DFT results

Compound; Symmetry; Case; Method; Average volume per atom [Å3/atom]
CrFrTe2; R-3m; -; PBEsol; 31.7
SrZnBiF; P4/nmm; +1% biaxial strain in the (001) plane; r²SCAN+SOC; 23.0